SiH2(NHtBu)2 adsorbed on Ru(0001), with a full layer of H in fcc hollows, coverage 0.63 per nm², intact / r²SCAN+rVV10 (remark: at best metastable, as a reacted form is lower in r2SCAN+rVV10) / shortest bond length between an Si atom of the adsorbate and an Ru atom of the surface 2.45 Å / shortest bond length between an H atom of the adsorbate and an Ru atom of the surface 1.65 Å / largest adsorption-induced change in Si-H bond length 0.229 Å / largest adsorption-induced change in C-N bond length 0.012 Å